* Co2Fe3 [C2/m]: DFT (PBEsol) wavenumber of the lowest-lying optical phonon at the Brillouin zone centre (negative if imaginary) 153.8 cm-1
* MgZn2Se3 [Cmc2_1]: DFT (r2SCAN) wavenumber of the lowest-lying optical phonon at the Brillouin zone centre (negative if imaginary) 55.33 cm-1, average ε_∞ 5.495, orientationally averaged refractive index in the long-wavelength limit 2.344
* Cs2LiScCl6 [P-3m1]: DFT (r2SCAN) wavenumber of the lowest-lying optical phonon at the Brillouin zone centre (negative if imaginary) 36.99 cm-1, average ε_∞ 2.791, orientationally averaged refractive index in the long-wavelength limit 1.671, double refraction (n_e − n_o) 0.021
* Cu2AlBSe4 [I-4], +3% uniaxial strain parallel to [001]: DFT (PBEsol) wavenumber of the lowest-lying optical phonon at the Brillouin zone centre (negative if imaginary) 69.06 cm-1